At the PBEsol level, La4Os4AlGa (C2) shows a mean atomic volume of 21.8 Å³ per atom. At the HSE06 level, Ni$_{7}$Cu$_{2}$ (#162) (remark: doubtful: the cell isn't fully relaxed) shows a mean atomic volume of 11.7 Å³ per atom. At the LDA level, PbGe2SSe2 (Imm2) (at 4 GPa) shows a mean atomic volume of 21.3 Å³ per atom. At the MACE-MPA-0 (machine-learned potential) level, Sr$_{3}$MgFe$_{2}$O$_{9}$ (#164) shows a mean atomic volume of 12.1 Å³ per atom.